Calculated properties

* zinc-blende CdTe (F-43m), O migration by the interstitial mechanism, path: the lowest for long-range travel, charge 0: r2SCAN meta-GGA (remark: not checked against measurements) migration barrier 0.92 eV
* Pd_3/β-Si$_{3}$N$_{4}$(10$\bar{1}$0), NH$_{2}$ density 4.5 nm⁻², NH density 4.5 nm⁻², minimum-energy configuration found, non-reacted with the surface: r2SCAN+rVV10 (remark: this method missed its lab check; this method wrongly makes the bulk metal magnetic; the flat form isn't level) energy per atom relative to the bulk metal 2.04 eV
* α-cristobalite SiO$_{2}$(101) with 4.9 Q³ silanols/nm², O atom (in a molecule with no bond to the surface; bonded to C and Si; accepting an H bond from O; one of 3 alike) of intact adsorbed SiMe(OMe)3, coverage 0.61 × 10¹⁴ cm⁻²: HSE06 ΔSCF on r2SCAN+rVV10 geometries (remark: not checked against measurements) core-level O 1s binding-energy shift (relative to O bonded to C and Si in gaseous SiMe(OMe)3) 0.78 eV
* gas-phase dissociative ionization e⁻ + Cu(OH)(iPr-amd) → Cu(iPr-amd)⁺ + OH + 2 e⁻, iPr-amd: N,N'-diisopropylacetamidinato: PBE0-D3(BJ)//ωB97X-D3(BJ) (remark: not checked against measurements) thermochemical threshold energy at 0 K 9.83 eV
* wurtzite aluminium nitride (No. 186), Ge-B pair ($\mathrm{Ge_{Al}}$–$\mathrm{B_{Al}}$), charge 0, spin 1/2, about C1 symmetry, nucleus: Al with 4 N at 1.88 to 1.90 Å, 6.12 Å from the atom with the most spin: HSE06 hybrid DFT (remark: this charge is never the stable one) quadrupole coupling eQVzz/h of ²⁷Al 2.18 MHz, field-gradient asymmetry η 0.55, net spin on the atom (in its Voronoi cell) 0.012 electrons, net s spin on the atom (in its PAW sphere) 0.004 electrons, net p spin on the atom (in its PAW sphere) 0.003 electrons
* bare (111)-oriented platinum surface, surface Pt atom (bonded to 9 Pt, and to Xe of the adsorbate; level with the adsorbate-free surface's top heavy atom) beside reacted XeF2 (split into Xe (on Pt) and 2 × F (on Pt)), coverage 0.94 × 10¹⁴ cm⁻²: PBEsol ΔSCF on r2SCAN+rVV10 geometries (remark: its lab check passed, but had no case like this; other products may be lower) core-level Pt 4f7/2 binding energy (from the Fermi level, calibrated to one measured line) 70.73 eV, core-level Pt 4f7/2 binding-energy shift (relative to the substrate's own line) -0.33 eV
* P_In defect near the interface between Al$_{2}$O$_{3}$ and In-terminated InP(001), distance into InP from interface 1 of 0.9 Å, interface 1 being the upper (001) face of InP with cation termination, against Al$_{2}$O$_{3}$, neighbours 2 O + 2 P: HSE06 hybrid DFT (remark: one site in one model) net spin moment (charge state -2) 0.00 μB, length of the P atom's shortest bond, to O (charge state -2) 1.566 Å, intrinsic atomic orbital (IAO) charge of the P atom (charge state -2) 1.04 e
* Zn substituting for Al at the (211) twin boundary in θ-CuAl2, 1.36 solute atoms per nm²: r2SCAN + Landauer transport (remark: this method missed its lab check on pure metals' clean boundaries; may include another fault beside the boundary; may not be converged) specific resistance added to the clean boundary's 0.035 fΩ m², specific resistance 0.949 fΩ m², mean electron reflection probability 47.5 %, Landauer conductance per area 0.4999 ×10¹⁵ S/m²